DFT results

When a Br dopant on a C site in 3C-carborundum (defects of charge +3 at 1 × 10²⁰ cm⁻³, no scattering by free electrons or holes) is calculated with HSE06 (partly with r2SCAN force constants) + T-matrix and Boltzmann transport (remark: the same calculation in r2SCAN missed its lab check on dopants that give free carriers; the defect's scattering is probably a little low; from a small supercell, whose images affect the defect strongly), the mean phonon-defect scattering rate τ⁻¹ at 2 THz from the force-constant perturbation V<sub>K</sub> alone is 0.11 ns⁻¹, the mean phonon-defect scattering rate τ⁻¹ at 3 THz from the force-constant perturbation V<sub>K</sub> alone is 0.61 ns⁻¹, the mean phonon-defect scattering rate τ⁻¹ at 4 THz from the force-constant perturbation V<sub>K</sub> alone is 2.4 ns⁻¹, the mean phonon-defect scattering rate τ⁻¹ at 6 THz from the force-constant perturbation V<sub>K</sub> alone is 30 ns⁻¹, the mean phonon-defect scattering rate τ⁻¹ at 8 THz from the force-constant perturbation V<sub>K</sub> alone is 170 ns⁻¹ and the mean phonon-defect scattering rate τ⁻¹ at 12 THz from the force-constant perturbation V<sub>K</sub> alone is 94 ns⁻¹.